DFT results

formula & system & functional & remark & Arrhenius activation energy of molecular desorption at 400 °C [eV] & log10 of the molecular desorption rate constant in s⁻¹ at 250 °C & log10 of the molecular desorption rate constant in s⁻¹ at 400 °C & log10 of the molecular desorption rate constant in s⁻¹ at 550 °C \\
\hline
amorphous TiO$_{2}$ with 4.1×10¹⁴ OH/cm² & MoCl5 adsorbed on a full inhibitor layer of butylphosphonic acid (bound by BuPO3H2 + OH* → PC4H10O3* + H2O; 3.4 per nm²), less one molecule per cell,, 1.46 nm² cell & transition-state theory on HSE06-D3(BJ)//r²SCAN+rVV10 & not checked against measurements; one patch of a glass that a learned potential made; the reference layer relaxed to a lower form; with estimated vibrations & 1.22 & 6.8 & 9.4 & 11.1 \\